Calculated properties

## tetragonal MgGe2Sn3O6 [P4mm, #99]
rev-vdW-DF2 results
effective mass of electrons: 0.46 m0

## Sr2TiHfO6 [P4/mmm], at 1.5 GPa
optB88-vdW results
mean atomic volume: 13.1 Å³ per atom

## orthorhombic LuVGe4 [F222, #22]
SevenNet-0 (machine-learned potential) results
ΔEf: -0.28 eV per atom

## BP [P63mc], on the lattice of BAs
GW (G0W0 from LDA) results
theoretical energy band gap: 2.23 eV
observed: unstrained BP (zinc blende, F-43m): band gap 2.0 eV

## monoclinic TiBr4 [C2/c, #15], ε_biax = +2.4% in the (001) plane, all other strains zero
PBE results
remark: doubtful
reciprocal of the direction-averaged inverse hole effective mass: 1.087 m0

## zinc-blende Si0.5Ge0.5
GFN1-xTB (tight binding) results
mean atomic volume: 23.1 Å³ per atom

## ordered W0.5Mo0.5Se2, isolated sheet, uniaxial strain εyy = +1.5%, y in-plane and ⊥ shortest lattice vector
HSE06@PBE results
electron affinity (EA): 3.30 eV

## Ge3Si5 [Cm], at 4 GPa
Tersoff (force field) results
mean atomic volume: 20.1 Å³ per atom

## MoFeNi2 [Pmmm], +3% biaxial strain in the (001) plane
MACE-MPA-0 (machine-learned potential) results
strain-induced change in total energy: 24.45 meV atom⁻¹
direction-averaged in-plane stress σip (positive for tension): 10.37 GPa

## orthorhombic CrVO2S2 [Cmmm, #65]
MACE-MPA-0 (machine-learned potential) results
remark: without LO-TO splitting
maximum zone-center phonon frequency (no LO-TO splitting): 560 cm-1

## In2GaSe3, isolated sheet
PBEsol results
valence band maximum below the vacuum level: 5.85 eV

## monoclinic Pt2Ni2GeSi3 [Pm, #6], biaxial ε∥ = +0.8%, (001) plane
PBEsol results
lattice parameter along the a axis: 5.394 Å
unit-cell edge length b: 3.533 Å
length of lattice vector c: 5.799 Å
density ρ: 9.985 g/cc
nearest-neighbor distance averaged over all atoms: 2.336 Å
shortest Pt–X distance (X in the first shell): 2.412 Å

## trigonal Zr3CN2 [P-3m1, #164], biaxial ε∥ = +1%, (0001) plane
PBEsol results
lattice parameter along the a axis: 3.287 Å
length of lattice vector c: 7.890 Å
density ρ: 7.056 g/cc
nearest-neighbor distance averaged over all atoms: 2.294 Å
shortest Zr–X distance (X in the first shell): 2.284 Å
distance from Zr to its farthest first-shell neighbor: 2.340 Å

## trigonal ordered Cd0.5Zn0.5O [P3m1, #156], biaxial ε∥ = +1.2%, (0001) plane
PET-OMAD-S (machine-learned potential) results
remark: without LO-TO splitting
maximum zone-center phonon frequency (no LO-TO splitting): 518 cm-1

## tetragonal TiVMnFe [P4mm, #99]
PBEsol results
mean atomic volume: 11.9 Å³ per atom

## B2NP [P-6m2]
GFN1-xTB (tight binding) results
remark: doubtful: it relaxed to a cell whose proportions differ from the given one's by over 8%
B0: 108 GPa

## wurtzite GaP, uniaxial strain ∥ [0001]: -1.6%
PBEsol results
remark: doubtful
static dielectric constant ε0: 12.2
observed: unstrained GaP (zincblende, F-43m): static permittivity 11.1 (298 K)

## Mo2SSe2Te [P3m1], at 6 GPa
PBE+D3(BJ) results
ΔV/V0: -8.127 %

## 1T-TiSe2, 2 GPa
PBE+D3(BJ) results
frequency of the lowest Γ-point optical mode (negative values denote imaginary frequencies): 144.0 cm-1

## trigonal Ti2VCN2 [P3m1, #156]
PET-OMAD-S (machine-learned potential) results
G_VRH: 166.7 GPa
Hill Young's modulus EH: 416.4 GPa
elastic stiffness c11: 492.6 GPa
elastic stiffness c12: 157.3 GPa
elastic stiffness c13: 185.3 GPa
elastic stiffness c33: 447.8 GPa

## trigonal TiSiC2 [P3m1, #156]
r2SCAN results
mean density of states in a window of roughly ±0.4 eV centred on EF: 0.411 states/eV per atom

## SiO2 [P6222], +1.5% biaxial strain in the (0001) plane, other dimensions held
Tersoff (force field) results
frequency of the lowest Γ-point optical mode (negative values denote imaginary frequencies): -92.06 cm-1

## tetragonal ordered InP0.5Sb0.5 [P-4m2, #115]
HSE06 results
theoretical lowest direct band-gap energy E_dir: 0.538 eV

## monoclinic Sc4InAlN6 [C2/m, #12], uniaxial strain ∥ [001]: +1%
r2SCAN results
strain-induced change in total energy: 1.305 meV atom⁻¹
uniaxial stress (tension positive): 3.743 GPa